PBEsol ΔSCF on r²SCAN+rVV10 geometries predicts that a surface N atom (bonded to 2 Si, and to C of the adsorbate; 0.2 Å below the adsorbate-free surface's top heavy atom) beside reacted dicobalt hexacarbonyl tert-butylacetylene (split into C12H9Co2O6 (on N and Si) and H (on N)) on clean β-Si₃N₄(0001) slab (coverage = 0.67/nm2) (remark: its lab check passed, but had no case like this; the surface is metastable, as it has a lower form; other products may be lower) has a BE(N 1s) relative to E_vac of the surface prior to adsorption (single-line experimental calibration) of 404.17 eV and a binding energy offset of the nitrogen 1s photoemission peak from the substrate's own peak of 1.35 eV. HSE06 ΔSCF on r²SCAN+rVV10 geometries gives an N atom (in C7H14HfN3; bonded to 2 H, N and Hf) of the adsorbed product of the step O-Hf(C5H5)(NMe2)2* + N2H4 → O-Hf(C5H5)(NMe2)(NHNH2)* + HNMe2 (earlier: HfCp(NMe2)3 binds at O-H and loses NMe2 as HNMe2) on α-cristobalite SiO₂(101) with 4.9 Q³ silanols/nm² (coverage = 0.61/nm2) (remark: its lab check passed, but had no case like this; the product may have lower forms) a BE(N 1s) relative to E_vac of the surface prior to adsorption (single-line experimental calibration) of 406.80 eV. HSE06 ΔSCF on r²SCAN+rVV10 geometries gives an N atom (in C8H25N4Sn; bonded to 2 C and Sn, and to Hf of the surface) of reacted Sn(NMe2)4 (turned into C8H25N4Sn (with H from the slab, on Hf and O)) on hydroxylated (001) face of monoclinic-phase HfO₂ bearing 7.6 bridging OH groups per square nanometer (coverage = 0.95/nm2) (remark: its lab check passed, but had no case like this; other products may be lower) a BE(N 1s) relative to E_vac of the surface prior to adsorption (single-line experimental calibration) of 403.39 eV. PBEsol ΔSCF on r²SCAN+rVV10 geometries gives an N atom (bonded to 2 C and W, and to Ta of the surface; one of 2 alike) of intact adsorbed W(NtBu)2(NMe2)2 on distorted, bare (100) slab of cubic TaN (coverage = 0.65/nm2) (remark: its lab check passed, but had no case like this; the thin slab distorts; the surface is metastable, as it has a lower form; the slab is probably too thin, so it may be 0.4 eV off; at best metastable, as a reacted form is lower; a bond of the surface opens) a N 1s core-level binding energy (CLBE, Fermi-level reference, aligned to one measured peak) of 399.13 eV and a binding energy offset of the nitrogen 1s photoemission peak from the substrate's own peak of 0.49 eV.